{"formula": "In2PSb", "sg": "I-42d", "xc": "PET-MAD-S 1.6 (machine-learned potential)", "remark": "without LO-TO splitting", "highest zone-center phonon [cm-1]": 307}
{"formula": "ordered Cd0.25Zn0.75Se0.25Te0.75", "sg": "Amm2, orthorhombic", "xc": "r2SCAN+SOC", "volume [Å³/atom]": 29}